{"compound": "Cs4Ca2Cl4IBr3", "space_group": "No. 38", "system": "uniaxial strain ∥ [010]: -1%", "method": "DFT (LDA)", "remark": "doubtful", "hole mass (harmonic mean over directions) [m_e]": 1.721}
{"compound": "Cu2CdSiSe4", "space_group": "No. 121", "method": "SevenNet-0 (machine-learned potential)", "formation energy [eV/atom]": -0.39}
{"compound": "Fe6Co", "space_group": "No. 166", "method": "rVV10", "formation energy [eV/atom]": -0.01}
{"compound": "B2S2O9", "space_group": "No. 5", "system": "under 1.5 GPa pressure", "method": "MS1", "mean electron effective mass [m_e]": 0.62}